Simulation summary

The reaction F* + MoOCl4 → Cl* + MoOFCl3 on a-HfO2 surface covered with fluorine at 6.7 atoms/nm² (cell footprint 1.19 nm², gas pressure set to 10 Pa) was studied in transition-state theory on HSE06-D3(BJ)//r²SCAN+rVV10 (remark: r2SCAN+rVV10 missed its lab check on sticking probabilities; one patch of a glass that a learned potential made; the slab has a lower form; with estimated vibrations), where its log10 of the net rate per site in s⁻¹, ignoring competing reactions (150 °C) equals -2.8, its log10 of the net rate per site in s⁻¹, ignoring competing reactions (250 °C) equals 0.3, its log10 of the net rate per site in s⁻¹, ignoring competing reactions (350 °C) equals 2.2 and its log10 of the net rate per site in s⁻¹, ignoring competing reactions (450 °C) equals 2.1.